Calculated properties

Bi2CsF7 (Cmmm), at 2.5 GPa
functional: MS0
volume: 19 Å³/atom

RuZrTe (F-43m), +0.8% [111] uniaxial strain
functional: revTPSS
volume: 20 Å³/atom